Calculated properties

AuPbSeF (P4/nmm) / HSE06 / m_e* 0.36 m₀
C12H14N4O6Hg (P-1) / rVV10 / m_e* 1.74 m₀
Sn3Zr2SSe9 (P3m1) / rev-vdW-DF2 (remark: doubtful: the gap is so narrow that the bands may be inverted) / m_e* 0.42 m₀
Al2SSe2 (I4_1md), under uniaxial strain of -3.6% in the [110] direction / HSE06 / m_e* 0.44 m₀
Rb3NbSeTe3 (R3m) / rSCAN / m_e* 1.02 m₀
hexagonal LiO (P63/mmc), +1.5% uniaxial strain along [1-100] / PBEsol / m_e* 0.90 m₀
Pb3CdSe2Te2 (R-3m) / r2SCAN / m_e* 0.17 m₀
La3Au3Sb2AsH3 (R3) / PBEsol (remark: doubtful: the gap is so narrow that the bands may be inverted) / m_e* 0.65 m₀
C10H8Br2F2N2Pd (P-1), pressurized to 1 GPa / r2SCAN+rVV10 / m_e* 1.68 m₀
K2HgSiSSe3 (Cm) / r2SCAN+D3(BJ) / m_e* 0.22 m₀
MgIn2SiN4 (I-42m), +2.4% biaxial strain in (001), no Poisson relaxation / r2SCAN / m_e* 0.19 m₀
C3H6N8 (P-1), at 3 GPa / r2SCAN+D3(BJ) / m_e* 4.36 m₀
PbHfN2 (P4/nmm) / HLE17 / m_e* 0.28 m₀
BiAsO4 (I41/a) / PBEsol / m_e* 0.58 m₀
CaTiIrGa (F-43m) / SCAN / m_e* 0.96 m₀
WSSe (P3m1), biaxially strained by +1.5% in the (0001) plane / r2SCAN+D3(BJ) / m_e* 0.40 m₀
C8H6N2O2Se4 (P-1) / optB88-vdW (remark: doubtful) / m_e* 0.63 m₀
CdHgZn4S6 (P3m1) / PBEsol / m_e* 0.13 m₀
Ge4H6Cl10Si4 (P-1) / LDA (remark: doubtful) / m_e* 1.81 m₀
MgZn3Hg2Te6 (C2), biaxially strained by -1.6% in the (001) plane / r2SCAN / m_e* 0.10 m₀
C13H10N4O5 (C2), pressurized to 1.5 GPa / HISS (remark: doubtful) / m_e* 2.58 m₀
In2GaAl2N5 (I-4m2) / v2-sregTM / m_e* 0.17 m₀
Sr3CoN3 (Cmcm) / r2SCAN (remark: doubtful) / m_e* 2.75 m₀
Hg4Se3S (Cc) / MVS / m_e* 0.36 m₀
C2H4N2O2 (P2_1/c), pressurized to 6 GPa / HSE06+D3 / m_e* 1.03 m₀
NaAs3O4I2 (Amm2), at 2 GPa / TASK / m_e* 0.36 m₀
Hf2PtNiSi2 (R3m) / mBEEF / m_e* 1.22 m₀
SiSn (P3m1) / PBEsol / m_e* 0.13 m₀
MnNiS2O8 (P-3m1) / r2SCAN (remark: doubtful) / m_e* 5.21 m₀
urea (CH4N2O), pressurized to 6 GPa / HSE06+D3 / m_e* 0.77 m₀
RbKC2O2 (Cmcm) / r2SCAN / m_e* 0.64 m₀
GeHfO3 (Pm-3m) / TASK / m_e* 0.32 m₀